According to r²SCAN+rVV10, KBr (100) deposited on Cu₂MgSiSe₄ (010) has a work of separation of 0.221 J/m², a shortest distance across of 2.55 Å and an interface dipole of -0.823 eV. According to r²SCAN+rVV10, Fd-3m Si(100) on R-3m RbLaO2(0001), fit 3 has a work of separation of 0.452 J/m², a shortest distance across of 3.66 Å and an interface dipole of 3.61 eV.